0.25 ML O(hcp)/Ru(0001)-(2×2), surface O atom (bonded to 3 Ru, and to Si of the adsorbate; 0.1 Å above the adsorbate-free surface's top heavy atom) beside intact adsorbed SiBr4, coverage 0.99 per nm² by r2SCAN+rVV10 (remark: at best metastable, as a reacted form is lower) → bond distance R(O–Ru) 2.10 angstrom, O–Si bond length to the adsorbate 1.67 angstrom